Calculated properties

| Crystal | System | Method | Remark | P_ionic from formal oxidation states [μC/cm²] |
|---|---|---|---|---|
| rutile TiO2 with 1 Ga for Ti and 1 Sb for Ti in 8 formula units | lowest arrangement found, stress-free, space group Imm2, the ideal rutile cell's axes a ≤ b | PBEsol | not checked against measurements; the cell is polar, so this may be a frozen ferroelectric's response; undoped rutile TiO2 comes out much too soft; includes local shifts around the defects | 7.5 |
| Sr-site-substituted SrTiO₃ in the perovskite structure (4 Ba per 8 f.u.) | one quasi-random cell, (001) film clamped to the lattice of SrRuO3, space group P42mc, pseudocubic axes a ≤ b | r2SCAN+rVV10 | not checked against measurements; for one orientation of the dopants; the cell is polar, so this may be a frozen ferroelectric's response; omits the quantum motion that keeps real SrTiO3 non-polar; includes local shifts around the defects | 19.6 |
| a (100) superlattice of rutile TiO2 and SnO2 | 3 and 3 cation planes in turn, stress-free, space group P2, the ideal rutile cell's axes | r2SCAN+rVV10 | not checked against measurements; the cell is polar, so this may be a frozen ferroelectric's response; undoped rutile TiO2 comes out much too soft | 14.5 |
| Zr-substituted rutile TiO₂ (1 Zr_Ti per 8-f.u. cell) | (110) layer lattice-matched to MoO₂ by in-plane strain, Cm symmetry, axes labeled as in ideal rutile with a no longer than b | PBEsol | not checked against measurements; for one orientation of the dopants; the cell is polar, so this may be a frozen ferroelectric's response; undoped rutile TiO2 comes out much too soft; includes local shifts around the defects | 5.2 |
| Sn-substituted rutile TiO₂ (4 Sn_Ti per 8-f.u. cell) | stress-free monoclinic Cm structure, one SQS configuration, indexed on the ideal rutile cell with a ≤ b | PBEsol | not checked against measurements; the cell is polar, so this may be a frozen ferroelectric's response; undoped rutile TiO2 comes out much too soft; includes local shifts around the defects | 7.5 |
| rutile TiO₂ with 2 Al_Ti and 1 V_O per 16-f.u. cell | most stable of the arrangements considered, (101) epilayer, 50% of the pseudomorphic strain on SnO₂, symmetry P1, ideal rutile lattice directions | r2SCAN+rVV10 | not checked against measurements; the rutile cell can't hold a distortion that may lower it; for one orientation of the dopants; the cell is polar, so this may be a frozen ferroelectric's response; undoped rutile TiO2 comes out much too soft; includes local shifts around the defects | 8.6 |
| rutile TiO₂ supercell (8 formula units) with 2 Sb substituting for Ti and 2 N for O | lowest-energy ordering found, stress-free Imm2 structure, ideal rutile setting with a ≤ b | LDA | not checked against measurements; functionals disagree on whether it's polar; the cell is polar, so this may be a frozen ferroelectric's response; undoped rutile TiO2 comes out much too soft; includes local shifts around the defects | 6.9 |
| perovskite SrTiO3 | (110) film clamped to the lattice of SrNbO3, space group Cc, pseudocubic axes a ≤ b | r2SCAN+rVV10 | not checked against measurements; the cell is polar, so this may be a frozen ferroelectric's response; omits the quantum motion that keeps real SrTiO3 non-polar | 27.1 |
| perovskite BaTiO3 with 3 Hf for Ti in 8 formula units | one quasi-random cell, stress-free, space group Cm, pseudocubic axes a ≤ b ≤ c | r2SCAN+rVV10 | not checked against measurements; the cell is polar, so this may be a frozen ferroelectric's response; includes local shifts around the defects | 15.9 |
| perovskite-type CaTiO₃ co-doped on the Ti sublattice with 1 Sc and 1 Nb per 8 formula units | most stable configuration found, fully relaxed, P1 symmetry, pseudocubic a ≤ b ≤ c | r2SCAN+rVV10 | not checked against measurements; the cell is polar, so this may be a frozen ferroelectric's response; includes local shifts around the defects | 6.3 |
| Sr-site-substituted SrTiO₃ in the perovskite structure (4 Ca per 8 f.u.) | one SQS realization, cell and positions fully optimized at 0 GPa, Pmm2, axes apc ≤ bpc ≤ cpc | r2SCAN+rVV10 | not checked against measurements; the perovskite cell's tilts and polarity may come from its cation order; the cell is polar, so this may be a frozen ferroelectric's response; omits the quantum motion that keeps real SrTiO3 non-polar; includes local shifts around the defects | 28.3 |
| rutile TiO2 with 2 Al for Ti and 1 O vacancy in 16 formula units | lowest arrangement found, (110) film at +2% biaxial strain, space group Cm, the ideal rutile cell's axes a ≤ b | r2SCAN+rVV10 | not checked against measurements; the rutile cell can't hold a distortion that may lower it; for one orientation of the dopants; the cell is polar, so this may be a frozen ferroelectric's response; undoped rutile TiO2 comes out much too soft; includes local shifts around the defects | 12.7 |
| rutile TiO2 with 1 Al for Ti and 1 interstitial H in 8 formula units | lowest arrangement found, (110) film clamped to the lattice of RuO2, space group P1, the ideal rutile cell's axes a ≤ b | LDA | not checked against measurements; the cell is polar, so this may be a frozen ferroelectric's response; undoped rutile TiO2 comes out much too soft; includes local shifts around the defects | 21.6 |
| perovskite-type SrTiO₃ | (110) film clamped to the lattice of CaRuO3, space group Imma, pseudocubic axes a ≤ b | LDA | not checked against measurements; functionals disagree on whether it's polar; omits the quantum motion that keeps real SrTiO3 non-polar | 0.0 |
| anatase TiO2 with 1 Ga for Ti and 1 P for Ti in 16 formula units | lowest arrangement found, stress-free, space group P1, the ideal anatase cell's axes a ≤ b | r2SCAN+rVV10 | not checked against measurements; the cell is polar, so this may be a frozen ferroelectric's response; includes local shifts around the defects | 10.1 |
| Ti-site-substituted SrTiO₃ in the perovskite structure (1 Hf per 4 f.u.) | (001)-oriented film under -3% biaxial strain, space group P4, pseudocubic setting with a ≤ b | PBEsol | not checked against measurements; for one orientation of the dopants; the cell is polar, so this may be a frozen ferroelectric's response; omits the quantum motion that keeps real SrTiO3 non-polar; includes local shifts around the defects | 13.7 |